Computed values

Crystal & Space group & Theory & Electronic density of states near the Fermi level (within about 0.4 eV) [states/eV per atom] \\
\hline
Zn4Cu3Ag & P4/mmm & DFT-PBEsol & 0.253 \\
AlCo3Sc2 & R-3m & DFT-PBEsol & 1.262 \\